DFT results

When aqueous-phase [In(C5H7O2)(OH)(H2O)3]+ (octahedral, singlet, ligand bound by 2 carbonyl O; ligand, in any protonation state: acetylacetonate) is calculated with ωB97M-V/SMD//B3LYP-D4 with no outer waters, the intrinsic atomic orbital (IAO) charge of the In atom is 1.61 e, the intrinsic atomic orbital charge on the acetylacetonate ligand is -0.48 e, the average H2O ligand charge (IAO) is 0.16 e, the intrinsic atomic orbital (IAO) charge of the hydroxo ligand is -0.61 e and the net atomic charge of the most positive H from IAO population analysis is 0.438 e.
We ran ωB97M-V/SMD//B3LYP-D4 with no outer waters on [In(OH)3(H2O)3](aq) (octahedral structure, 2S + 1 = 1) and found that its intrinsic atomic orbital (IAO) charge of the In atom is 1.57 e, its average H2O ligand charge (IAO) is 0.13 e, its average net charge per OH⁻ ligand from IAO population analysis is -0.65 e and its net atomic charge of the most positive H from IAO population analysis is 0.430 e.
We ran ωB97M-V/SMD//B3LYP-D4 with no outer waters on aqueous [In(CH5N)(H2O)5]³⁺ (octahedral, singlet, ligand bound by 1 amine N; ligand, in any protonation state: methylamine) and found that its intrinsic atomic orbital (IAO) charge of the In atom is 1.72 e, its intrinsic atomic orbital charge on the methylamine ligand is 0.31 e, its average H2O ligand charge (IAO) is 0.19 e and its net atomic charge of the most positive H from IAO population analysis is 0.447 e.
When [InCl2(OH)(H2O)3](aq) (octahedral structure, 2S + 1 = 1) is calculated with ωB97M-V/SMD//B3LYP-D4 with no outer waters, the intrinsic atomic orbital (IAO) charge of the In atom is 1.35 e, the mean q_IAO per Cl ligand is -0.57 e, the intrinsic atomic orbital (IAO) charge of the hydroxo ligand is -0.64 e, the average H2O ligand charge (IAO) is 0.14 e and the net atomic charge of the most positive H from IAO population analysis is 0.434 e.
When aqueous [InCl(H2O)5]²⁺ (octahedral, singlet) is calculated with ωB97M-V/SMD//B3LYP-D4 with no outer waters, the intrinsic atomic orbital (IAO) charge of the In atom is 1.57 e, the q_IAO(Cl ligand) is -0.50 e, the average H2O ligand charge (IAO) is 0.19 e and the net atomic charge of the most positive H from IAO population analysis is 0.447 e.
We ran ωB97M-V/SMD//B3LYP-D4 with no outer waters on [In(C3H4N2)(H2O)5]3+ (solvent: water) (octahedral, singlet, ligand bound by 1 ring N, protonated at ring N; ligand, in any protonation state: pyrazole) (remark: a structure keeps a stray imaginary mode) and found that its intrinsic atomic orbital (IAO) charge of the In atom is 1.71 e, its intrinsic atomic orbital charge on the pyrazole ligand is 0.31 e, its average H2O ligand charge (IAO) is 0.20 e and its net atomic charge of the most positive H from IAO population analysis is 0.450 e.
When aqueous-phase [InF(OH)(H2O)4]+ (octahedral structure, 2S + 1 = 1) is calculated with ωB97M-V/SMD//B3LYP-D4 with no outer waters, the intrinsic atomic orbital (IAO) charge of the In atom is 1.68 e, the q_IAO(F ligand) is -0.72 e, the average H2O ligand charge (IAO) is 0.17 e, the intrinsic atomic orbital (IAO) charge of the hydroxo ligand is -0.62 e and the net atomic charge of the most positive H from IAO population analysis is 0.441 e.
We ran ωB97M-V/SMD//B3LYP-D4 with no outer waters on [In(HP2O7)(OH)(H2O)3]- in aqueous media (octahedral, singlet, ligand bound by 2 phosphoryl O, protonated at phosphoryl O; ligand, in any protonation state: pyrophosphate) and found that its intrinsic atomic orbital (IAO) charge of the In atom is 1.58 e, its IAO charge on the HP2O7 ligand is -2.28 e, its average H2O ligand charge (IAO) is 0.11 e, its intrinsic atomic orbital (IAO) charge of the hydroxo ligand is -0.62 e and its net atomic charge of the most positive H from IAO population analysis is 0.439 e.
We ran ωB97M-V/SMD//B3LYP-D4 with no outer waters on aqueous [In(H2NSO3)(H2O)5]²⁺ (octahedral, singlet, ligand bound by 1 amide N; ligand, in any protonation state: sulfamate) and found that its intrinsic atomic orbital (IAO) charge of the In atom is 1.71 e, its IAO charge on the H2NSO3 ligand is -0.60 e, its average H2O ligand charge (IAO) is 0.18 e and its net atomic charge of the most positive H from IAO population analysis is 0.450 e.
When [In(C2H8N2)2(H2O)2]3+ (solvent: water) (octahedral, singlet, ligand bound by 4 amine N; ligand, in any protonation state: ethylenediamine) is calculated with ωB97M-V/SMD//B3LYP-D4 with no outer waters, the intrinsic atomic orbital (IAO) charge of the In atom is 1.55 e, the mean intrinsic atomic orbital charge per ethylenediamine ligand is 0.55 e, the average H2O ligand charge (IAO) is 0.17 e and the net atomic charge of the most positive H from IAO population analysis is 0.439 e.
When aqueous [In(HSO4)(H2O)5]²⁺ (octahedral, singlet, ligand bound by 1 sulfuryl O, protonated at sulfuryl O; ligand, in any protonation state: sulfate) is calculated with ωB97M-V/SMD//B3LYP-D4 with no outer waters, the intrinsic atomic orbital (IAO) charge of the In atom is 1.72 e, the intrinsic atomic orbital charge on the hydrogen sulfate ligand is -0.66 e, the average H2O ligand charge (IAO) is 0.19 e and the net atomic charge of the most positive H from IAO population analysis is 0.452 e.
We ran ωB97M-V/SMD//B3LYP-D4 with no outer waters on [In(C3H4N2)2(H2O)4]3+ (solvent: water) (octahedral, singlet, ligand bound by 2 ring N, protonated at ring N ×2; ligand, in any protonation state: pyrazole) and found that its intrinsic atomic orbital (IAO) charge of the In atom is 1.63 e, its mean intrinsic atomic orbital charge per pyrazole ligand is 0.30 e, its average H2O ligand charge (IAO) is 0.19 e and its net atomic charge of the most positive H from IAO population analysis is 0.447 e.
We ran ωB97M-V/SMD//B3LYP-D4 with no outer waters on the [In(C6H5O)(H2O)5]2+ cation in aqueous media (octahedral, singlet, ligand bound by 1 phenolic O; ligand, in any protonation state: phenolate) and found that its intrinsic atomic orbital (IAO) charge of the In atom is 1.69 e, its intrinsic atomic orbital charge on the phenolate ligand is -0.63 e, its average H2O ligand charge (IAO) is 0.19 e and its net atomic charge of the most positive H from IAO population analysis is 0.446 e.
When aqueous [In(NH3)(H2O)5]³⁺ (octahedral, singlet) is calculated with ωB97M-V/SMD//B3LYP-D4 with no outer waters, the intrinsic atomic orbital (IAO) charge of the In atom is 1.75 e, the intrinsic atomic orbital charge on the ammonia ligand is 0.28 e, the average H2O ligand charge (IAO) is 0.19 e and the net atomic charge of the most positive H from IAO population analysis is 0.448 e.
When aqueous [In(C6H4O2)(OH)(H2O)3] (octahedral, singlet, ligand bound by 2 phenolic O; ligand, in any protonation state: catecholate) is calculated with ωB97M-V/SMD//B3LYP-D4 with no outer waters, the intrinsic atomic orbital (IAO) charge of the In atom is 1.58 e, the intrinsic atomic orbital charge on the catecholate ligand is -1.39 e, the average H2O ligand charge (IAO) is 0.15 e, the intrinsic atomic orbital (IAO) charge of the hydroxo ligand is -0.62 e and the net atomic charge of the most positive H from IAO population analysis is 0.435 e.
We ran ωB97M-V/SMD//B3LYP-D4 with no outer waters on aqueous [In(H2O)6]³⁺ (octahedral, singlet) and found that its intrinsic atomic orbital (IAO) charge of the In atom is 1.79 e, its average H2O ligand charge (IAO) is 0.20 e and its net atomic charge of the most positive H from IAO population analysis is 0.451 e.
When aqueous [In(C2H5O7P2)(OH)(H2O)3]⁻ (octahedral, singlet, ligand bound by 2 phosphoryl O, protonated at alcohol O and phosphoryl O; ligand, in any protonation state: 1-hydroxyethane-1,1-diphosphonate) is calculated with ωB97M-V/SMD//B3LYP-D4 with no outer waters, the intrinsic atomic orbital (IAO) charge of the In atom is 1.56 e, the intrinsic atomic orbital charge on the 1-hydroxyethane-1,1-diphosphonate ligand is -2.23 e, the average H2O ligand charge (IAO) is 0.10 e, the intrinsic atomic orbital (IAO) charge of the hydroxo ligand is -0.62 e and the net atomic charge of the most positive H from IAO population analysis is 0.437 e.
We ran ωB97M-V/SMD//B3LYP-D4 with no outer waters on aqueous [In(C4H5O6)(H2O)5]²⁺ (octahedral, singlet, ligand bound by 1 carboxyl O, protonated at alcohol O ×2 and carboxyl O; ligand, in any protonation state: L-tartrate) and found that its intrinsic atomic orbital (IAO) charge of the In atom is 1.69 e, its intrinsic atomic orbital charge on the L-tartrate ligand is -0.51 e, its average H2O ligand charge (IAO) is 0.16 e and its net atomic charge of the most positive H from IAO population analysis is 0.449 e.